First-principles data

With rev-vdW-DF2, we obtain for monolayer boron phosphide on a polar monolayer of α-In2Se3-type Ga2S3 (2×2 on √3×√3 cells, rotated by 30°, the polar layer strained to fit, the polar layer's dipole away from boron phosphide, which lies on its sixfold side) (remark: not checked against measurements; rough, as the gap is nearly or fully closed) a valence band edge of boron phosphide relative to the vacuum below the polar layer of -4.336 eV.